compound & space group & case & theory & remark & substitution energy E$_{sub}$ [eV] \\
\hline
Pt2Se3Te & P2/m & As substituting for Te, 1 in 4 & SevenNet-l3i5 (machine-learned potential) & doubtful: it includes the strain energy of another functional's geometry & 0.19 \\
NbVCu2Ge4 & P4mm & Ta substituting for V, 1 in 4 & PET-OMAD-S (machine-learned potential) & - & -0.19 \\
cubic Nb$_6$FeSn & Pm$\bar{3}$ & Ti$_{Nb}$ defect, 1 of 24 replaced & DFT-r2SCAN & - & -1.99 \\
tetragonal PtNi$_5$Ga$_2$ & I4/mmm & Co$_{Pt}$ defect, 1 of 4 replaced & DFT-PBEsol & - & 0.56 \\
monoclinic BeZn$_5$S$_3$Se$_3$ & Cm & Te$_{S}$ defect (site 2 of 3), 1 of 9 replaced & DFT-PBEsol & doubtful: it relaxed to a cell whose proportions differ from the given one's by over 8% & 1.10 \\
tetragonal CrPt$_6$Au & P4/mmm & Zn$_{Pt}$ defect (next to 4 Au and 8 Pt), 1 of 24 replaced & PET-OMat-S (machine-learned potential) & - & -0.90 \\
A15 Nb3Al & Pm-3n & Cr substituting for Nb, 1 in 24 & MACE-MPA-0 (machine-learned potential) & - & 0.50 \\
YCu2Al3 & P6/mmm & Hf substituting for Y, 1 in 6 & r²SCAN+D3(BJ)+SOC & doubtful: it includes the strain energy of another functional's geometry & 1.46 \\
orthorhombic Sc$_5$In$_2$AlN$_8$ & C222 & O$_{N}$ defect (next to 1 Al, 1 In and 4 Sc), 1 of 16 replaced & MACE-MPA-0 (machine-learned potential) & - & -3.07 \\
Pd3Al & I4/mcm & Sn substituting for Al, 1 in 8 & r²SCAN+SOC & doubtful: it includes the strain energy of another functional's geometry & 0.79 \\
monoclinic BaSrRhO$_3$ & C2/m & N$_{O}$ defect (site 2 of 3), 1 of 18 replaced & DFT-PBEsol & - & 4.23 \\
B2 ScCo & - & Ti$_{Sc}$ defect, 1 of 16 replaced & DFT-PBEsol & - & -0.13 \\
FePd$_2$O$_6$ & - & Pt$_{Pd}$ defect in a sheet, 1 of 8 replaced & r²SCAN+rVV10 & doubtful: the cells may be in different spin or electronic states, so their differences needn't come from the stated change & -0.85 \\
SnGe & P-4m2 & Sb substituting for Sn (site 1 of 2), 1 in 16 & vdW-DF-cx & doubtful: it includes the strain energy of another functional's geometry & 0.26 \\
monoclinic ZrTiGe$_2$O$_8$ & P2 & Pd$_{Ge}$ defect (site 1 of 2), 1 of 4 replaced & DFT-HSE06 & doubtful: it includes the strain energy of another functional's geometry & 4.50 \\
D024 TiPt$_3$ & - & Lu$_{Ti}$ defect (site 2 of 2), 1 of 8 replaced & r²SCAN+SOC & doubtful: it includes the strain energy of another functional's geometry & -0.79 \\
cubic silver tetracyanoborate & P$\bar{4}$3m & Sb$_{B}$ defect, 1 of 4 replaced & MACE-MPA-0+D3(BJ) (machine-learned potential) & - & 3.47 \\
Hf2WTiO8 & Pm & N substituting for O (site 6 of 8), 1 in 16 & DFT-HSE06 & doubtful: it includes the strain energy of another functional's geometry & 2.60 \\
Cu3In2GaSe6 & C2 & Mn substituting for Cu (site 2 of 4), 1 in 6 & DFT-HSE06 & doubtful: it includes the strain energy of another functional's geometry & 0.25 \\
RuSn2 & I4/mcm & Pd substituting for Ru, 1 in 8 & DFT-PBEsol & - & -0.98 \\
Ti2GaC MAX phase & P63/mmc & N substituting for C, 1 in 8 & vdW-DF3-opt1 & - & -2.37 \\
hexagonal PdAg$_3$ & P6$_3$/mmc & Pt$_{Ag}$ defect, 1 of 18 replaced & DFT-r2SCAN & - & 0.18 \\
orthorhombic molybdenum diphosphide & Cmc2$_1$ & In$_{Mo}$ defect, 1 of 12 replaced & r²SCAN+rVV10 & - & 4.36 \\
trigonal WAlC$_2$ & P3m1 & Si$_{C}$ defect (next to 1 Al and 3 W), 1 of 18 replaced & DFT-PBEsol & - & 1.20 \\